{"formula": "monoclinic MnO₄", "sg": "P2/m", "xc": "r²SCAN", "K0 [GPa]": 71}
{"formula": "orthorhombic CoCrNi₆", "sg": "Amm2", "xc": "r²SCAN", "K0 [GPa]": 198}
{"formula": "monoclinic As₃Ba₂U", "sg": "C2/m", "xc": "r²SCAN+rVV10", "net spin moment [Bohr magnetons per atom]": 0.0}
{"formula": "orthorhombic DyGeRh", "sg": "Pnma", "xc": "r²SCAN", "Im ε_inter at ħω = 3 eV": 12, "Im ε_inter at ħω = 5 eV": 8.3}
{"formula": "Zr3Zn2Ga", "sg": "Cmmm", "xc": "r²SCAN", "reflectance at a wavelength of 450 nm [%]": 50, "reflectance at a wavelength of 550 nm [%]": 49, "reflectance at a wavelength of 633 nm [%]": 50, "reflectance at a wavelength of 650 nm [%]": 50}
{"formula": "monoclinic Ba₂LaO₄Sr", "sg": "P2/m", "xc": "r²SCAN", "g(EF) [per eV per atom]": 0.23}
{"formula": "orthorhombic AgAuCa₄N", "sg": "Cmcm", "xc": "r²SCAN", "intraband plasma frequency [eV]": 2.77, "rms Fermi velocity ⟨v_F²⟩^(1/2) [×10⁵ m/s]": 4.84, "ρ0 × λ [×10⁻¹⁶ Ω m²]": 33.4, "lowest Drude plasma frequency [eV]": 2.54, "maximum plasma frequency [eV]": 2.88, "resistivity–mean free path product along the best axis [×10⁻¹⁶ Ω m²]": 29.6}
{"formula": "Rb2IrF6", "sg": "P-3m1", "xc": "r²SCAN", "hydrostatic pressure coefficient of the energy gap [meV/GPa]": -11.3, "calculated hydrostatic deformation potential of the gap (dE_g/dlnV) [eV]": 0.33, "calculated volume deformation potential of the minimum direct band gap [eV]": 0.19, "slope of ln(magnetic moment) vs. ln(volume)": 0.03, "inverse volume compressibility [GPa]": 29.4}
{"formula": "triclinic C₁₆H₁₃BrFN₃O₂S", "sg": "P1̄", "xc": "r²SCAN + spin-orbit coupling", "valence-band spin splitting [meV]": 0.00, "spin-splitting parameter α of the valence band [eV Å]": 0.00, "conduction-electron spin splitting [meV]": 0.00, "conduction band spin splitting parameter αc [eV Å]": 0.00}
{"formula": "triclinic C₁₂H₁₀BiI₃N₂", "sg": "P1̄", "xc": "r²SCAN+rVV10", "stiffness matrix element C45 [GPa]": -1.5, "stiffness matrix element C46 [GPa]": 0.2, "stiffness matrix element C56 [GPa]": 0.1}
{"formula": "Pt6AuZn", "sg": "P4/mmm", "xc": "r²SCAN", "lightness in the CIE L*a*b* color space": 87, "colour parameter a*": -1, "CIE b*": 5, "chroma C*": 5}
{"formula": "trigonal Cl₉Mg₂Rb₃Sn", "sg": "P3̄m1", "xc": "r²SCAN+rVV10", "valence-band separation Ev1 − Ev2 [eV]": 1.35}
{"formula": "triclinic C₁₁H₁₃CrNO₅S", "sg": "P1̄", "xc": "r²SCAN+rVV10", "absolute value of eQV_zz/h at the chromium nucleus [MHz]": 22.8, "highest-frequency Cr NQR line [MHz]": 11.7, "zz component of the S electric-field-gradient tensor in its principal axis system [×10²¹ V/m²]": -20.3, "S quadrupolar asymmetry parameter ηQ": 0.76, "absolute value of eQV_zz/h at the sulfur nucleus [MHz]": 34.1, "highest-frequency S NQR line [MHz]": 18.6}
{"formula": "tetragonal CGaSc₂V", "sg": "P4/mmm", "xc": "r²SCAN", "rigidity modulus [GPa]": 91.0, "Young's modulus [GPa]": 217, "Poisson's ratio": 0.19, "crystal density [g/cm^3]": 4.58, "inverse volume compressibility [GPa]": 118, "elastic anisotropy (universal index)": 0.36}
{"formula": "rhombohedral Cl₆IrKNa₂", "sg": "R3", "xc": "r²SCAN+rVV10", "electron DOS mass mde [m₀]": 15, "effective density of states in the conduction band at 300 K [per cm³]": 1.5e+21, "CB1–CB2 separation [eV]": 0.01, "hole effective mass [m₀]": 4.2, "hole density-of-states effective mass [m₀]": 13, "effective density of states in the valence band at 300 K [per cm³]": 1.2e+21}
{"formula": "monoclinic Mo₅Nb₅W₂", "sg": "C2/m", "xc": "r²SCAN", "lightness in the CIE L*a*b* color space": 81, "colour parameter a*": 2, "CIE b*": -2, "chroma C*": 2}
{"formula": "hexagonal N₃Sr₃W", "sg": "P6₃/m", "xc": "HSE", "calculated band-gap energy [eV]": 0.0}
{"formula": "orthorhombic BeCsO₄V", "sg": "Pnma", "xc": "r²SCAN", "formation energy [eV per atom]": -2.7}
{"formula": "tetragonal F₁₀Sr₄Yb", "sg": "I4/mmm", "xc": "r²SCAN", "g(EF) [per eV per atom]": 0.14}
{"formula": "monoclinic AgCuO₈Re₂", "sg": "C2/m", "xc": "r²SCAN+rVV10", "valence-band separation Ev1 − Ev2 [eV]": 0.59}
{"formula": "rhombohedral CRhTi₂", "sg": "R3̄m", "xc": "r²SCAN", "mean Ti Bader volume [Å^3]": 8.9, "mean Rh Bader volume [Å^3]": 20.6, "mean C Bader volume [Å^3]": 12.2}
{"formula": "monoclinic PSe", "sg": "C2/m", "xc": "r²SCAN + spin-orbit coupling", "valence-band spin splitting [meV]": 0.00, "spin-splitting parameter α of the valence band [eV Å]": 0.00, "conduction-electron spin splitting [meV]": 0.00, "conduction band spin splitting parameter αc [eV Å]": 0.00}
{"formula": "monoclinic GeO₂", "sg": "C2", "xc": "r²SCAN", "hydrostatic pressure coefficient of the energy gap [meV/GPa]": 46.3, "calculated hydrostatic deformation potential of the gap (dE_g/dlnV) [eV]": -1.29, "calculated volume deformation potential of the minimum direct band gap [eV]": -1.50, "inverse volume compressibility [GPa]": 27.9, "observed": "GeO2 (rutile type, P42/mnm): bulk modulus = 265 GPa (K' fixed at 4, high-pressure X-ray diffraction)"}
{"formula": "Ra2GdSbO6", "sg": "Fm-3m", "xc": "r²SCAN", "net spin moment [Bohr magnetons per atom]": 0.7}
{"formula": "orthorhombic CuMnS₄Ti", "sg": "Imma", "xc": "r²SCAN", "Cu magnetic moment [Bohr magnetons]": -0.09, "Mn magnetic moment [Bohr magnetons]": 3.71, "Ti magnetic moment [Bohr magnetons]": 0.24}
{"formula": "hexagonal HHfIn", "sg": "P6̄m2", "xc": "r²SCAN", "product of resistivity and electron mean free path along the least favourable axis [×10⁻¹⁶ Ω m²]": 17.5}
{"formula": "orthorhombic F₅Pu₂", "sg": "Ibam", "xc": "r²SCAN+U", "6d-projected local density of states at the Fermi level per eV per plutonium atom": 0.11, "5f-projected local density of states at the Fermi level per eV per plutonium atom": 4.20, "2p-projected local density of states at the Fermi level per eV per fluorine atom": 0.038}
{"formula": "rhombohedral Ag₃IS₃Te", "sg": "R3m", "xc": "r²SCAN+rVV10", "avg. Bader charge (Ag) [e]": 0.41, "avg. Bader charge (Te) [e]": 1.13, "avg. Bader charge (S) [e]": -0.64, "avg. Bader charge (I) [e]": -0.42}
{"formula": "tetragonal LiRu₂Sc₃", "sg": "P4/mmm", "case": "ruthenium-99 Mössbauer spectra", "xc": "r²SCAN", "Ru Mössbauer shift δ (w.r.t. Ru metal) [mm/s]": -0.04, "ruthenium nuclear quadrupole coupling e²Qq [mm/s]": 0.36, "zz component of the Ru electric-field-gradient tensor in its principal axis system [×10²¹ V/m²]": 4.59, "Ru quadrupolar asymmetry parameter ηQ": 0.00}
{"formula": "orthorhombic BiCa₂Pd₂", "sg": "Immm", "xc": "r²SCAN", "mean Ca Bader volume [Å^3]": 14.5, "mean Pd Bader volume [Å^3]": 26.9, "mean Bi Bader volume [Å^3]": 34.7}
{"formula": "tetragonal HfMgNZr₂", "sg": "P4/mmm", "xc": "r²SCAN", "ε1 at 633 nm": 1.6, "imaginary part of the dielectric function at 633 nm": 18}
{"formula": "Sc6OsZn5", "sg": "Cmmm", "xc": "r²SCAN", "avg. Bader charge (Sc) [e]": 1.48, "avg. Bader charge (Os) [e]": -2.55, "avg. Bader charge (Zn) [e]": -1.26}